DFT results

[r2SCAN on HSE06 geometries] monoclinic HfO2 [P21/c], N on O's site next to Sn on Hf's site, charge +2, spin 1/2, on the O site with 3 Hf at a mean 2.08 Å, about C1 symmetry, nucleus: Hf with 6 O at 2.05 to 2.23 Å and 1 N at 2.24 Å, 2.24 Å from the atom with the most spin: net spin on the atom (in its Voronoi cell) = -0.006 electrons
[r2SCAN ΔSCF on r2SCAN+rVV10 geometries] F-terminated α-cristobalite SiO2(101) (4.9 F/nm²), surface Si atom (bonded to 3 O and F, and to N of the adsorbate; 1.5 Å below the adsorbate-free surface's top heavy atom) beside intact adsorbed Zr(NMe2)4, adsorbate coverage of 0.61 per nm² (remark: its lab check passed, but had no case like this; at best metastable, as a reacted form is lower): core-level Si 2p3/2 binding energy (from the vacuum level of the adsorbate-free surface, calibrated to one measured line) = 109.35 eV, core-level Si 2p3/2 binding-energy shift (relative to the substrate's own line) = -0.43 eV, initial-state part of the Si 2p3/2 shift (relative to the substrate's own line) = 0.06 eV, final-state (screening) part of the Si 2p3/2 shift (relative to the substrate's own line) = -0.49 eV
[DFT (r2SCAN)] interfacial As-vacancy–2H complex at the Al2O3/GaAs(001) interface with Ga termination, d = 1.7 Å into GaAs, measured from interface 1 (Al2O3 on the upper, cation-terminated (001) face of GaAs) (remark: one site in one model; the defect moves or rebonds away from this site; includes a wider rearrangement of the stack; the passivant doesn't stay bonded at the defect; its depth differs with its charge; not checked against measurements): binding energy (positive if bound) relative to 2 free H atoms (charge +3 before and after) = 4.83 eV, binding energy (positive if bound) relative to 2 free H atoms (charge +2 before and after) = 3.87 eV
[r2SCAN+rVV10] hydroxylated bixbyite Y2O3(111) surface with a bridging OH density of 3.1 nm⁻², reaction O-H* + YCp3 → O-Y(C5H5)2* + CpH (first ligand exchange), periodic surface cell, 1.94 nm²: Bader charge of the reacting H atom at the transition state = 0.36 e, Bader charge of the reacting Y atom at the transition state = 2.08 e